Q: What does RPBE on r2SCAN geometries give for Sb solute in ruthenium monosilicide (RuSi) in Pm3̄m, #221 (rich limits from the elemental reference phases or the onset of spontaneous vacancy formation, neglecting secondary compound phases) (remark: the same calculation in r2SCAN missed its lab check)?
A: The equilibrium Ea for Si-vacancy-assisted diffusion from the ground-state site, Ru-rich is 2.03 eV and the equilibrium activation energy Q for diffusion via Si vacancies in the Si-rich limit, measured from its lowest-energy site is 2.50 eV.

Task: estimate the optB86b-vdW on r2SCAN geometries result for Be solute in rhodium silicide (RhSi) in Pnma, #62 (rich limits from the elemental reference phases or the onset of spontaneous vacancy formation, neglecting secondary compound phases) (remark: the same calculation in r2SCAN missed its lab check).
Answer: equilibrium Ea for Si-vacancy-assisted diffusion from the ground-state site, Rh-rich 2.21 eV and equilibrium activation energy Q for diffusion via Si vacancies in the Si-rich limit, measured from its lowest-energy site 4.59 eV

Q: What does PBEsol on r2SCAN geometries give for Ni solute in niobium disilicide (NbSi₂) in P6₂22, #180 (rich limits from the elemental reference phases or the onset of spontaneous vacancy formation, neglecting secondary compound phases) (remark: the same calculation in r2SCAN missed its lab check)?
A: The equilibrium Ea for Si-vacancy-assisted diffusion from the ground-state site, Nb-rich is 2.63 eV and the equilibrium activation energy Q for diffusion via Si vacancies in the Si-rich limit, measured from its lowest-energy site is 4.35 eV.

Q: What does PBEsol on r2SCAN geometries give for In solute in zirconium disilicide (ZrSi₂) in Cmcm, #63 (rich limits from the elemental reference phases or the onset of spontaneous vacancy formation, neglecting secondary compound phases) (remark: the same calculation in r2SCAN missed its lab check)?
A: The equilibrium Ea for Si-vacancy-assisted diffusion from the ground-state site, Zr-rich is 1.12 eV and the equilibrium activation energy Q for diffusion via Si vacancies in the Si-rich limit, measured from its lowest-energy site is 2.26 eV.

Q: What does PBEsol on r2SCAN geometries give for Zn solute in cobalt disilicide (CoSi₂) in Fm3̄m, #225 (rich limits from the elemental reference phases or the onset of spontaneous vacancy formation, neglecting secondary compound phases) (remark: the same calculation in r2SCAN missed its lab check; this route is in doubt)?
A: The equilibrium Ea for Si-vacancy-assisted diffusion from the ground-state site, Co-rich is 3.01 eV and the equilibrium activation energy Q for diffusion via Si vacancies in the Si-rich limit, measured from its lowest-energy site is 4.80 eV.

Q: What does r²SCAN give for Mg solute in molybdenum disilicide (MoSi₂) in I4/mmm, #139 (rich limits from the elemental reference phases or the onset of spontaneous vacancy formation, neglecting secondary compound phases) (remark: this method missed its lab check; may not be converged with the cell's size; this route is in doubt)?
A: The equilibrium Ea for Si-vacancy-assisted diffusion from the ground-state site, Mo-rich is 2.71 eV and the equilibrium activation energy Q for diffusion via Si vacancies in the Si-rich limit, measured from its lowest-energy site is 3.42 eV.

Q: What does PBEsol on r2SCAN geometries give for K solute in titanium disilicide (TiSi₂) in Fddd, #70 (rich limits from the elemental reference phases or the onset of spontaneous vacancy formation, neglecting secondary compound phases) (remark: the same calculation in r2SCAN missed its lab check)?
A: The equilibrium Ea for Si-vacancy-assisted diffusion from the ground-state site, Ti-rich is 2.21 eV and the equilibrium activation energy Q for diffusion via Si vacancies in the Si-rich limit, measured from its lowest-energy site is 3.40 eV.

Q: What does RPBE on r2SCAN geometries give for Sb solute in tantalum disilicide (TaSi₂) in P6₂22, #180 (rich limits from the elemental reference phases or the onset of spontaneous vacancy formation, neglecting secondary compound phases) (remark: the same calculation in r2SCAN missed its lab check)?
A: The equilibrium Ea for Si-vacancy-assisted diffusion from the ground-state site, Ta-rich is 1.65 eV and the equilibrium activation energy Q for diffusion via Si vacancies in the Si-rich limit, measured from its lowest-energy site is 2.32 eV.

Q: What does RPBE on r2SCAN geometries give for Cd solute in nickel disilicide (NiSi₂) in Fm3̄m, #225 (rich limits from the elemental reference phases or the onset of spontaneous vacancy formation, neglecting secondary compound phases) (remark: the same calculation in r2SCAN missed its lab check; this route is in doubt)?
A: The equilibrium Ea for Si-vacancy-assisted diffusion from the ground-state site, Ni-rich is 1.35 eV and the equilibrium activation energy Q for diffusion via Si vacancies in the Si-rich limit, measured from its lowest-energy site is 1.82 eV.